Simulation summary

* α-Al2O3, Zr–Y defect pair (ZrAl–YAl), charge -1, spin 1, about C1 symmetry, nucleus: O with 3 Al at 1.82 to 2.06 Å and 1 Y at 2.23 Å, 3.34 Å from the atom with the most spin: DD-PBE0 on HSE06 geometries isotropic hyperfine interaction with the oxygen-17 nucleus -4.81 MHz, electron–nuclear dipolar coupling constant T for ¹⁷O (A∥ = A_iso + 2T) -1.45 MHz, ¹⁷O quadrupole coupling constant 3.22 MHz, net spin within the atom's Voronoi cell 0.040 electrons
* tetragonal GeO2, N–As defect pair (NO–AsGe), charge +1, spin 1/2, about Cs symmetry, nucleus: O with 1 As at 1.86 Å and 2 Ge at 1.93 Å, 2.63 Å from the atom with the most spin, mean of 2 alike: DD-PBE0 on HSE06 geometries isotropic hyperfine interaction with the oxygen-17 nucleus -6.75 MHz, electron–nuclear dipolar coupling constant T for ¹⁷O (A∥ = A_iso + 2T) -4.57 MHz, ¹⁷O quadrupole coupling constant 8.50 MHz, net spin within the atom's Voronoi cell 0.023 electrons
* hafnon (HfSiO4), La–La defect pair (LaHf–LaHf), charge -1, spin 1/2, about C2h symmetry, nucleus: O with 1 Si at 1.61 Å, 1 Hf at 2.16 Å and 1 La at 2.27 Å, 4.18 Å from the atom with the most spin, mean of 2 alike: DD-PBE0 on HSE06 geometries isotropic hyperfine interaction with the oxygen-17 nucleus -7.83 MHz, electron–nuclear dipolar coupling constant T for ¹⁷O (A∥ = A_iso + 2T) -8.07 MHz, net spin within the atom's Voronoi cell 0.046 electrons
* monoclinic ZrO2 (space group P21/c), Al on Zr's site next to Al on Zr's site, charge -1, spin 1/2, about C1 symmetry, nucleus: O with 1 Al at 1.92 Å and 1 Zr at 2.22 Å, with the most spin: HSE06 (remark: this charge is never the stable one) isotropic hyperfine interaction with the oxygen-17 nucleus -58.6 MHz, electron–nuclear dipolar coupling constant T for ¹⁷O (A∥ = A_iso + 2T) -117 MHz, ¹⁷O quadrupole coupling constant -13.0 MHz, ηQ 0.46, net spin within the atom's Voronoi cell 0.771 electrons, s-projected spin magnetization within the atom's PAW sphere 0.013 electrons
* MgO (space group Fm-3m), Li on Mg's site, charge +1, spin 1, about Cs symmetry, nucleus: O with 5 Mg at 2.07 to 2.15 Å and 1 Li at 2.15 Å, 2.94 Å from the atom with the most spin: r2SCAN on HSE06 geometries (remark: HSE06, which gave the structure, may spread the hole too far; in a test radical the isotropic part was over 25% off the all-electron value) isotropic hyperfine interaction with the oxygen-17 nucleus -9.83 MHz, electron–nuclear dipolar coupling constant T for ¹⁷O (A∥ = A_iso + 2T) -10.3 MHz
* ordered Hf0.5Zr0.5O2 (space group Pc, No. 7), Co-on-Hf substitution (CoHf), polar orthorhombic phase, Hf and Zr in alternate (001) planes, charge 0, spin 5/2, about C1 symmetry, nucleus: O with 1 Co at 2.00 Å, 1 Hf at 2.35 Å and 1 Zr at 2.37 Å, 2.0 Å from the atom with the most spin: HSE06 (remark: a lower, rearranged state exists) isotropic hyperfine interaction with the oxygen-17 nucleus -19.9 MHz, electron–nuclear dipolar coupling constant T for ¹⁷O (A∥ = A_iso + 2T) -23.4 MHz, ¹⁷O quadrupole coupling constant -13.3 MHz, ηQ 0.22, net spin within the atom's Voronoi cell 0.933 electrons, s-projected spin magnetization within the atom's PAW sphere 0.018 electrons
* antiferrodistortive SrTiO3, Tc-on-Ti substitution (TcTi), charge 0, spin 3/2, about C1 symmetry, nucleus: O with 2 Ti at 1.88 to 2.04 Å and 2 Sr at 2.66 to 2.70 Å, 4.4 Å from the atom with the most spin: PBEsol on HSE06 geometries (remark: some of the distortion may be the host's own) isotropic hyperfine interaction with the oxygen-17 nucleus -0.11 MHz, electron–nuclear dipolar coupling constant T for ¹⁷O (A∥ = A_iso + 2T) -0.53 MHz, ¹⁷O quadrupole coupling constant -0.45 MHz, net spin within the atom's Voronoi cell 0.009 electrons
* beta-Ga2O3 (space group C2/m, No. 12), In–Be defect pair (InGa–BeGa), charge 0, spin 1/2, on the Ga site with 4 O at a mean 1.84 Å and the Ga site with 6 O at a mean 2.00 Å, about C1 symmetry, nucleus: O with 1 Be at 1.61 Å and 2 Ga at 1.83 to 1.94 Å, 2.55 Å from the atom with the most spin: r2SCAN on HSE06 geometries (remark: in a test radical the isotropic part was over 25% off the all-electron value) isotropic hyperfine interaction with the oxygen-17 nucleus -13.2 MHz, electron–nuclear dipolar coupling constant T for ¹⁷O (A∥ = A_iso + 2T) -15.3 MHz
* ferroelectric orthorhombic HfO2, Y–Si defect pair (YHf–SiHf), charge 0, spin 1/2, about C1 symmetry, nucleus: O with 3 Hf at 2.08 to 2.22 Å and 1 O at 2.19 Å, 2.19 Å from the atom with the most spin: DD-PBE0 on HSE06 geometries (remark: a lower, rearranged state exists; the electron may be partly the host's own) isotropic hyperfine interaction with the oxygen-17 nucleus -62.2 MHz, electron–nuclear dipolar coupling constant T for ¹⁷O (A∥ = A_iso + 2T) -57.6 MHz, ¹⁷O quadrupole coupling constant -4.31 MHz, net spin within the atom's Voronoi cell 0.349 electrons
* InGaZnO4 (space group P2/m, No. 10), vacancy–W defect pair (VGa–WIn), Ga and Zn ordered in rows, charge -1, spin 1/2, on the In site with 6 O at a mean 2.19 Å, about C1 symmetry, nucleus: O with 1 W at 2.00 Å, 1 Ga at 2.09 Å and 2 In at 2.27 to 2.31 Å, 2.0 Å from the atom with the most spin: DD-PBE0 on HSE06 geometries (remark: sensitive to the k-mesh) isotropic hyperfine interaction with the oxygen-17 nucleus -0.11 MHz, electron–nuclear dipolar coupling constant T for ¹⁷O (A∥ = A_iso + 2T) -5.82 MHz, net spin within the atom's Voronoi cell 0.045 electrons
* α-quartz SiO2 (space group P3221), Hf on Si's site next to Sn on Si's site, charge -1, spin 1/2, about C1 symmetry, nucleus: O with 2 Si at 1.61 to 1.62 Å, 3.14 Å from the atom with the most spin: HSE06 (remark: a lower, rearranged state exists) isotropic hyperfine interaction with the oxygen-17 nucleus -40.4 MHz, electron–nuclear dipolar coupling constant T for ¹⁷O (A∥ = A_iso + 2T) -4.01 MHz, ¹⁷O quadrupole coupling constant -5.70 MHz, ηQ 0.16, net spin within the atom's Voronoi cell 0.063 electrons, s-projected spin magnetization within the atom's PAW sphere 0.004 electrons
* hexagonal La2O3 (space group P-3m1), vanadium (V, which isn't a vacancy) on La's site, charge 0, spin 1, about C3v symmetry, nucleus: O with 5 La at 2.43 to 2.80 Å, 3.46 Å from the atom with the most spin, mean of 3 alike: DD-PBE0 on HSE06 geometries isotropic hyperfine interaction with the oxygen-17 nucleus -0.50 MHz, electron–nuclear dipolar coupling constant T for ¹⁷O (A∥ = A_iso + 2T) -0.32 MHz, ¹⁷O quadrupole coupling constant 1.21 MHz, net spin within the atom's Voronoi cell 0.002 electrons
* bixbyite In2O3 (space group Ia-3), Mg on In's site next to Zr on In's site, charge +1, spin 1/2, on the In site with 6 O at a mean 2.18 Å and the In site with 6 O at a mean 2.19 Å, about C1 symmetry, nucleus: O with 1 Mg at 2.19 Å and 2 In at 2.19 to 2.29 Å, with the most spin: HSE06 isotropic hyperfine interaction with the oxygen-17 nucleus -43.4 MHz, electron–nuclear dipolar coupling constant T for ¹⁷O (A∥ = A_iso + 2T) -117 MHz, ¹⁷O quadrupole coupling constant -13.7 MHz, ηQ 0.15, net spin within the atom's Voronoi cell 0.784 electrons, s-projected spin magnetization within the atom's PAW sphere 0.011 electrons
* cubic Y2O3 (space group Ia-3), Ge on Y's site next to interstitial O, charge 0, spin 1/2, on the Y site with 6 O at a mean 2.28 Å, about C1 symmetry, nucleus: O with 4 Y at 2.24 to 2.38 Å and 1 O at 2.56 Å, 2.56 Å from the atom with the most spin: PBEsol on HSE06 geometries (remark: this charge is never the stable one) isotropic hyperfine interaction with the oxygen-17 nucleus -11.6 MHz, electron–nuclear dipolar coupling constant T for ¹⁷O (A∥ = A_iso + 2T) -9.77 MHz, ¹⁷O quadrupole coupling constant -1.33 MHz, net spin within the atom's Voronoi cell 0.060 electrons
* anatase (TiO2), Co-on-Ti substitution (CoTi), charge +2, spin 3/2, about C1 symmetry, nucleus: O with 1 Co at 1.76 Å and 2 Ti at 2.02 to 2.08 Å, 1.76 Å from the atom with the most spin: HSE06 (remark: a lower, rearranged state exists) isotropic hyperfine interaction with the oxygen-17 nucleus -7.01 MHz, electron–nuclear dipolar coupling constant T for ¹⁷O (A∥ = A_iso + 2T) -13.7 MHz, ¹⁷O quadrupole coupling constant -4.19 MHz, ηQ 0.36, net spin within the atom's Voronoi cell 0.212 electrons, s-projected spin magnetization within the atom's PAW sphere 0.004 electrons
* zircon (ZrSiO4), F–Al defect pair (FO–AlSi), charge -1, spin 1/2, about Cs symmetry, nucleus: O with 1 Si at 1.62 Å and 2 Zr at 2.15 to 2.34 Å, 2.34 Å from the atom with the most spin: PBEsol on HSE06 geometries isotropic hyperfine interaction with the oxygen-17 nucleus 2.00 MHz, electron–nuclear dipolar coupling constant T for ¹⁷O (A∥ = A_iso + 2T) 0.00 MHz, ¹⁷O quadrupole coupling constant -2.58 MHz, net spin within the atom's Voronoi cell 0.006 electrons
* sinoite (Si2N2O), Ni-on-Si substitution (NiSi), charge 0, spin 2, about C1 symmetry, nucleus: O with 1 Si at 1.60 Å and 1 Ni at 1.77 Å, 1.77 Å from the atom with the most spin: HSE06 isotropic hyperfine interaction with the oxygen-17 nucleus -19.1 MHz, electron–nuclear dipolar coupling constant T for ¹⁷O (A∥ = A_iso + 2T) -3.96 MHz, ¹⁷O quadrupole coupling constant -3.91 MHz, ηQ 0.25, net spin within the atom's Voronoi cell 0.218 electrons, s-projected spin magnetization within the atom's PAW sphere 0.010 electrons
* rutile SnO2 (space group P42/mnm), Re on Sn's site, charge +2, spin 1/2, about D2h symmetry, nucleus: O with 3 Sn at 2.05 to 2.10 Å, 3.78 Å from the atom with the most spin, mean of 4 alike: HSE06 isotropic hyperfine interaction with the oxygen-17 nucleus -8.22 MHz, electron–nuclear dipolar coupling constant T for ¹⁷O (A∥ = A_iso + 2T) -1.85 MHz, ¹⁷O quadrupole coupling constant 6.87 MHz, ηQ 0.21, net spin within the atom's Voronoi cell 0.011 electrons, s-projected spin magnetization within the atom's PAW sphere 0.001 electrons